| crystal | space group | system | method | result |
|---|---|---|---|---|
| orthorhombic Cu3Zn2Al | Cmmm | at the lattice parameters of Au3Zn2Al | r²SCAN+D3(BJ)-ATM+SOC | density of electronic states g(E) within roughly 0.2 eV on either side of the Fermi level 0.221 states/eV per atom |
| trigonal ordered Sn0.5Ge1.5C | P3m1 | external pressure of 7.5 GPa | WC | density of electronic states g(E) within roughly 0.2 eV on either side of the Fermi level 0.162 states/eV per atom |
| orthorhombic SrLaGa2 | Amm2 | - | MS2 | density of electronic states g(E) within roughly 0.2 eV on either side of the Fermi level 0.964 states/eV per atom; Fermi-surface average of vF 2.375 10⁵ m/s |
| orthorhombic Ta3MoCo2 | Fmm2 | - | r2SCAN | density of electronic states g(E) within roughly 0.2 eV on either side of the Fermi level 0.828 states/eV per atom |
| trigonal Co2AlSi2 | P-3m1 | - | PBEsol | density of electronic states g(E) within roughly 0.2 eV on either side of the Fermi level 0.293 states/eV per atom |
| CoCu2In2 | P3m1 | at 4 GPa | PBEsol | density of electronic states g(E) within roughly 0.2 eV on either side of the Fermi level 0.715 states/eV per atom |
| tetragonal TaAu | P4/nmm | +2.4% strain along [100], no Poisson relaxation | MN12-L | density of electronic states g(E) within roughly 0.2 eV on either side of the Fermi level 0.733 states/eV per atom; Fermi-surface average of vF 5.369 10⁵ m/s |
| HfW | P21/m | - | r2SCAN | density of electronic states g(E) within roughly 0.2 eV on either side of the Fermi level 0.936 states/eV per atom; Fermi-surface average of vF 3.818 10⁵ m/s; free-carrier plasma energy averaged over all directions 5.268 eV; directionally averaged resistivity–mean free path product 8.674 10⁻¹⁶ Ω m² |
| tetragonal TiIn3 | I4/mmm | - | r²SCAN+rVV10 | density of electronic states g(E) within roughly 0.2 eV on either side of the Fermi level 0.479 states/eV per atom; Fermi-surface average of vF 4.811 10⁵ m/s |
| tetragonal CdIr2Ge2 | I4/mmm | - | LDA+SOC | density of electronic states g(E) within roughly 0.2 eV on either side of the Fermi level 0.288 states/eV per atom |
| cubic Lu3TlC | Pm-3m | - | WC | density of electronic states g(E) within roughly 0.2 eV on either side of the Fermi level 0.116 states/eV per atom |
| Mg4Rh3Ni | R-3m | - | revTPSS | density of electronic states g(E) within roughly 0.2 eV on either side of the Fermi level 0.485 states/eV per atom |